Computed values

Crystal; Space group; Case; Method; Result; measured
tetragonal FeAl (iron monoaluminide); P4/mmm; -; r²SCAN; "D_calc 5.45 g/cm3; decomposition energy (negative if stable) 45 meV atom⁻¹; cohesive energy per atom 4.33 eV per atom; density of states at the Fermi level 0.50 per eV per atom"; FeAl (Pm-3m): density = 5.56 g/cm³
tetragonal Co2Ni2Si8H; P4mm; without spin polarization; r²SCAN; "D_calc 4.94 g/cm3; cohesive energy per atom 4.77 eV per atom; density of states at the Fermi level 0.13 per eV per atom"; -